crystal; symmetry; case; method; remark; result
InGaZnO4 (amorphous); -; "O atom (bonded to 1 In, 1 Ga and 2 Zn; 3.55 Å from the defect) at interstitial H (charge -1; as H on metal; nearest metals Ga at 1.6 Å, Ga at 2.6 Å, In at 2.7 Å, Zn at 2.9 Å and Ga at 3.0 Å)"; HSE06 on r2SCAN geometries; "such values missed their lab check; a learned potential made the glass; usually not the lowest form at this charge"; ¹⁷O quadrupole coupling constant (C_Q) 3.85 MHz
perovskite SrTiO3; -; (001) film clamped to the lattice of SrIrO3, space group Ima2, pseudocubic axes a ≤ b; PBEsol on r2SCAN+rVV10 geometries; this method missed its lab check; "high-frequency dielectric constant along a 5.98; b-axis optical permittivity 5.98; ε^∞_cc 6.23"
β-Si3N4; -; N_i defect, N↑ − N↓ equivalent to 1 μB at q = 0 and 0 μB at q = -1, higher-lying local minimum at q = 0; DD-r2SCAN; -; "(0/-) level relative to the valence band maximum 2.45 eV; (0/-) level's depth below the conduction band minimum 4.50 eV"
reaction cyclo[CH2CH2CHCHCH]* → CpH* + H* on Sc/Si-terminated ScSi(010) (axes c < a < b); -; -; rev-vdW-DF2; not checked against measurements; reaction energy E_rxn, non-interacting separate adsorbates 0.08 eV
adsorbed SiH3 on Mo(110) with preadsorbed Br at 6.2 atoms/nm²; -; lateral cell area: 1.12 nm²; optB88-vdW//rev-vdW-DF2; "the same calculation in rev-vdW-DF2 missed its lab check on clean surfaces; an adsorbed state may be short-lived"; "ΔE_form (ref. SiH4(g) and H2(g)) -1.28 eV; E_ads − E_ads(clean surface), positive if weaker 0.67 eV"
a-Al2O3 with a surface OH coverage of 7.2 per nm²; -; "Mo(CO)6 adsorbed on a full inhibitor layer of CF3COOH (bound by CF3COOH + OH* → C2O2F3* + H2O; 3.6 per nm²), at a gas pressure of 10 Pa, in a 1.11 nm² simulation cell"; transition-state theory on HSE06-D3(BJ)//r2SCAN+rVV10; "not checked against measurements; one patch of a glass that a learned potential made; the slab has a lower form; with estimated vibrations"; log10 θ_mol,eq (fractional, non-reactive) at 250 °C -8.2
surface reaction CH3N(CH2)CHCHN(CH3)CH3* → CH3N(CH2)CHCHN(CH2)CH3* + H* on the Ni-terminated δ-Ni2Si(100) surface (axes b < a < c); -; -; harmonic transition-state theory on optB88-vdW//rev-vdW-DF2; the same calculation in rev-vdW-DF2 missed its lab check on barriers; "decadic logarithm of the forward rate coefficient in s⁻¹ at 200 °C 6.3; decadic logarithm of the forward rate coefficient in s⁻¹ at 300 °C 7.4; decadic logarithm of the forward rate coefficient in s⁻¹ at 400 °C 8.2; 300 °C reverse rate constant per site at unit coverages, log10(k/s⁻¹) 8.0"
a-In–Ga–Zn–O with cation ratio In:Ga:Zn = 4:1:1; -; "In atom (bonded to 6 O; to 5 O without the defect; 3.14 Å from the defect) at interstitial H (charge -1; as a hydroxyl; nearest metals Ga at 2.5 Å, In at 2.6 Å, In at 2.7 Å, Ga at 2.8 Å and In at 3.1 Å)"; r²SCAN; "not checked against measurements; a learned potential made the glass; metals trap two of the electrons, and in HSE06 such forms are almost never as stable as charge +1; includes a lasting rearrangement of the glass; without the cell's charged background, about 0.2 eV higher per unit of positive charge; with the core hole its sign may differ"; "ΔE_B(In 1s, initial state) with respect to the pristine-film In average 0.07 eV; change in the atom's initial-state In 1s binding energy on introducing the defect 0.00 eV"
NEt3 adsorbed on bare monoclinic WO3(001); -; undissociated, 0.92 molecules/nm²; r2SCAN+rVV10; -; "substrate deformation energy E_def,sub 0.44 eV; deformation energy of the adsorbate 0.38 eV; interaction energy of the deformed adsorbate and surface -1.69 eV; dispersion component of the adsorption energy from the nonlocal correlation functional -0.61 eV"
gas-phase ion-pair formation e⁻ + InMe(vinyl) → InMe⁺ + C2H3⁻ + e⁻; -; -; r2SCAN-D4//ωB97X-D3(BJ); not checked against measurements; thermochemical threshold E_th(0 K) 8.20 eV
methylated amorphous SiO2 with 2.8 Si-CH3/nm² and 1.4 OH/nm² (model of SiOCH); -; reaction O-H* + benzaldehyde → O-(benzaldehyde·H)*, slab cell with a surface area of 1.45 nm²; HSE06-D3(BJ)//r2SCAN+rVV10; "r2SCAN+rVV10 missed its lab check on barriers; one patch of a glass that a learned potential made; the slab may have a lower form"; ΔE_TS (vs. separated reactants) 0.74 eV
reaction Al(N(CH3)2)3* → Al(N(CH3)2)2* + N(CH3)2* on Al-terminated Al3Ti(110); -; -; RPBE//rev-vdW-DF2; this method puts whole depositions too far uphill; reaction energy E_rxn, non-interacting separate adsorbates -0.58 eV
wurtzite ZnO with Li on 8.33% of the cation sites and In on 8.33% of the cation sites; -; stress-free, one quasi-random Zn40Li4In4O48 cell, single domain; r2SCAN+rVV10; -; "piezoelectric tensor component e33 at fixed internal coordinates -0.57 C m⁻²; internal-strain contribution to the piezoelectric constant e33 1.96 C m⁻²; clamped-ion elastic stiffness C33 291 GPa"
reaction of liquid water with Ge(SiH3)2(OH)-H (a cluster model of SiGe) that breaks the Ge-H bond; -; direct reaction in pure water with 3 more waters included explicitly, no intermediate adduct; ωB97M-V/SMD//B3LYP-D4; this method missed its lab check; "G(reactant complex) − G(separated reactants) at 25 °C 15.0 kJ mol⁻¹; free energy barrier measured from the isolated reactants at 25 °C for forming Ge–O and breaking Ge–H with 2 H transfers 165.7 kJ mol⁻¹; G(product complex) − G(separated reactants) at 25 °C 3.8 kJ mol⁻¹"
scandium and niobium co-doped tetragonal-phase HfO2 (P42/nmc), at 3.12% and 3.12% of cation sites, respectively; -; fully relaxed, single Hf30ScNbO64 SQS; r2SCAN+rVV10; not checked against measurements; one third of the trace of the optical dielectric tensor 4.81
gas-phase dissociative electron attachment e⁻ + BEt2Cl → BEt2 + Cl⁻; -; -; r2SCAN-D4//ωB97X-D3(BJ); not checked against measurements; thermochemical threshold E_th(0 K) 1.67 eV
LiTaO3; R3c; LiNbO3-type structure, in uniaxial strain normal to (0001), lateral lattice held; r²SCAN; past the first instability in r2SCAN; "lowest vibrational frequency of a small supercell strained 12% in tension (rigid translations removed, imaginary shown as negative) 2.47 THz; lowest vibrational frequency of a small supercell strained 16.8% in tension (rigid translations removed, imaginary shown as negative) 0.52 THz"
the aqueous reaction Si(NH2)3(NHSiH3) + H2O2 → SiH3(NH2) + Si(NH2)3(OOH); -; undissociated molecules at 1 mol/L in pure water, no explicit solvent; r2SCAN-D4/SMD//B3LYP-D4; checked against only a few measurements; Gibbs free energy of reaction at 25 °C -31.1 kJ mol⁻¹
SiO2 glass with six Si atoms per OH group (represented by Si36O75H6); -; reaction Si-OH + HF → Si-F + H2O of one molecule with one Si-OH bond, one site selected for low TS energy, d(Si–O) = 1.62 Å, ∠Si–O–H = 122°, attacked Si with 4 O neighbors, leaving O with 1 H and 1 Si; transition-state theory on r2SCAN+rVV10; "not checked against measurements; the glass is a bond-switching model; the highest of 2 saddles; counted from a lower form of the glass; no tunnelling or back reaction"; "common logarithm of the rate per bond in s⁻¹ at sorption equilibrium with 1 bar of gas at 400 °C 2.0; common logarithm of the rate per bond in s⁻¹ at sorption equilibrium with 1 bar of gas at 900 °C 3.3"
non-crystalline Ga-Zn oxide of metal composition Ga:Zn = 2:1; -; "Zn atom (bonded to 4 O; 3.98 Å from the defect) at an O vacancy holding one H (charge -1; as H on metal; the missing O was bonded to 2 Ga and 1 Zn; nearest metals Ga at 1.4 Å, Zn at 1.5 Å, Ga at 2.1 Å, Zn at 3.1 Å and Ga at 3.3 Å)"; HSE06 on r2SCAN geometries; "such values missed their lab check; a learned potential made the glass; metals trap two of the electrons, and in HSE06 such forms are almost never as stable as charge +1"; zinc-67 quadrupolar coupling C_Q -20.9 MHz
single Sb atom on freestanding GaSe monolayer with one Se vacancy in the top Se layer; -; at the highest point of the minimum-energy path through the sheet; r2SCAN+rVV10; -; "out-of-plane position relative to the sheet center plane -2.33 angstrom; Sb Bader charge 0.04 e; m_Hirshfeld(Sb) 0.13 μB; net magnetic moment (spin) 1 μB; minimum Sb–Se distance 2.51 angstrom; minimum Sb–Ga distance 2.55 angstrom"
aqueous reaction between HF and Si(CH2SiH3)F2-CH2SiH3 (a cluster analogue of SiC or SiCO) that breaks the Si–C linkage; -; 3 extra explicit H2O, [etchant] = 1 M, associative pathway; LC-ωPBE-D3(BJ)/SMD//B3LYP-D4; "this method missed its lab check; the change with temperature is unreliable"; log10 of the per-bond transition state theory rate in s⁻¹ at 80 °C in 1 M etchant -12.1
elementary step SiH4(ads) + Cl(ads) → SiH3(ads) + HCl(ads) on CsCl-type RuSi(110) with Ru/Si termination; -; -; optB88-vdW//rev-vdW-DF2; not checked against measurements; reaction energy E_rxn, non-interacting separate adsorbates 0.69 eV
cubic AlRu; #221; Ni occupying the Al site at the (110) glide plane, sheared to the top of the [001] slip barrier,; PBEsol on r2SCAN geometries; "not checked against measurements; the reference site may not be converged; this method finds another magnetic state; the straight path's top, though a path that relaxes sideways is lower"; "segregation energy at the site closest to the fault plane (negative = bound) 0.602 eV; ΔE_seg (most favorable site near the fault, negative = segregation favored) 0.001 eV"